Crystal; Symmetry; System; Functional; Remark; Result
Ge2Bi2Se2Te3; Cm; -; PBEsol; -; "theoretical density 6.926 g/cc; average nearest-neighbour interatomic distance 2.797 Å; a 13.32 Å; b-axis length 5.935 Å; lattice constant c 9.321 Å; ∠(a, c) of the conventional cell 134.1 degrees"
TiMoSe₂Te₂; -; two-dimensional crystal; rVV10; -; average DOS within approximately ±0.2 eV of the Fermi level 0.601 states/eV per atom
ordered CsPbCl₁.₅Br₁.₅; Pmmm; -; SevenNet-0 (machine-learned potential); -; "Voigt–Reuss–Hill shear modulus 7.31 GPa; VRH-averaged elastic modulus E 19.59 GPa"
SnGe3Se2S2; Pm; +1.5% biaxial strain in the (001) plane; rev-vdW-DF2; doubtful; average electron effective mass 0.54 m0